## orthorhombic Ag6Pd2Ru [Immm]
PET-OMat-S (machine-learned potential) results
Hill-averaged shear modulus GH: 34.36 GPa
Young's modulus E in the Hill approximation: 93.80 GPa
Hill-averaged Poisson ratio: 0.365
vL (polycrystal): 3.913 km s⁻¹
transverse sound velocity vt of the polycrystalline aggregate: 1.805 km s⁻¹
Debye temperature ΘD from the average sound velocity: 236.3 K

## Hf5NbAl2C4 [P3m1]
PET-OMAD-S (machine-learned potential) results
Hill-averaged shear modulus GH: 108.3 GPa
Young's modulus E in the Hill approximation: 262.6 GPa
C11: 302.9 GPa
C12: 83.29 GPa
C13: 85.37 GPa
C33: 259.1 GPa

## orthorhombic Cl5Na4Tl [Immm]
PBEsol results
Hill-averaged shear modulus GH: 12.14 GPa
Young's modulus E in the Hill approximation: 31.22 GPa
Hill-averaged Poisson ratio: 0.286
vL (polycrystal): 3.539 km s⁻¹
transverse sound velocity vt of the polycrystalline aggregate: 1.938 km s⁻¹

## Hf3TiP4 [P-6m2], P-6m2 order with 50% unlike pairs
PET-OMAD-S (machine-learned potential) results
Hill-averaged shear modulus GH: 80.75 GPa
Young's modulus E in the Hill approximation: 204.6 GPa
maximum phonon frequency at Γ (simulation cell): 404.2 cm⁻¹
relative energy vs. P3m1 ordering: -0.075 meV/atom
Hill-averaged Poisson ratio: 0.267
vL (polycrystal): 5.407 km s⁻¹

## cubic Br2Pd [Pa-3]
PET-OMAD-S (machine-learned potential) results
Hill-averaged shear modulus GH: 19.38 GPa
Young's modulus E in the Hill approximation: 53.54 GPa
C11: 100.8 GPa
C12: 62.54 GPa
C44: 19.54 GPa
Hill-averaged Poisson ratio: 0.382

## bcc Sr
PET-OMat-S (machine-learned potential) results
Hill-averaged shear modulus GH: 5.50 GPa
Young's modulus E in the Hill approximation: 14.15 GPa
C11: 12.87 GPa
C12: 10.23 GPa
C44: 12.69 GPa
Hill-averaged Poisson ratio: 0.288
expt.: Sr (fcc, Fm-3m): Young's modulus = 16 GPa, Poisson's ratio = 0.28 (polycrystal); Sr (α (fcc), Fm-3m): shear modulus = 6.2 GPa

## rhombohedral AsInS2 [R3m]
PBEsol results
Hill-averaged shear modulus GH: 19.69 GPa
Young's modulus E in the Hill approximation: 49.82 GPa
C11: 82.68 GPa
C12: 27.15 GPa
C13: 19.07 GPa

## tetragonal Al2S3 [I4_1md], on the lattice of Al2Se3
r2SCAN results
Hill-averaged shear modulus GH: 20.57 GPa
Young's modulus E in the Hill approximation: 46.99 GPa
C11: 66.27 GPa
C12: 0.57 GPa
C13: 4.79 GPa